First-principles data

We ran vdW-DF on Li6S2Se(101) surface (#139) (11.9 Å thick layer) and found that its theoretical bandgap energy is 3.75 eV. We ran HISS on the (100) surface plane of Mo-Al compound MoAl4 (#87) (6.5 Å thick layer) and found that its theoretical bandgap energy is 0.00 eV. When GeSi2(101) surface (#141) (d_slab = 15.2 Å, hydrogen termination) is calculated with HSE06, the theoretical bandgap energy is 1.44 eV. We ran r2SCAN0 on HfTiO4 (P2/c) (remark: doubtful: the cells may differ in a second way, such as a distortion that only some of them made, so their differences needn't come from the stated change) and found that its theoretical bandgap energy is 5.99 eV. Experimentally, HfTiO4 (orthorhombic, Pbcn) has an optical gap of 3.42 eV (film, annealed, indirect allowed transition, XPS Hf:Ti 0.38:0.62, optical absorption). We ran HISS on a (110) film of Ti3Sn (about 10 Å thick) and found that its theoretical bandgap energy is 0.00 eV. We ran HSE06 on the Au-Ga-Sn compound Au3GaSn (#11) and found that its theoretical bandgap energy is 0.00 eV. We ran HSE06 on Zn3Hg2Se2Te3(11-20) surface (#160) (4.3 Å thick layer) and found that its theoretical bandgap energy is 2.49 eV. We ran GW (G0W0 from r2SCAN) on the (001) surface of CsBH4 (F-43m) (7.2 Å film) (remark: doubtful) and found that its theoretical bandgap energy is 9.02 eV. We ran HSEsol on the (11-20) surface of KHBr2 (P63/mmc) (5.1 Å film) and found that its theoretical bandgap energy is 5.91 eV. We ran LDA on hafnium vanadium oxide (HfVO4) (#109) and found that its theoretical bandgap energy is 0.00 eV. When titanium molybdenum silicide (TiMo2Si6) (#21) is calculated with HSE06, the theoretical bandgap energy is 0.00 eV. We ran r2SCAN on the (010) surface of MnBSi (P21/m) (5.7 Å film) (remark: doubtful) and found that its theoretical bandgap energy is 0.00 eV.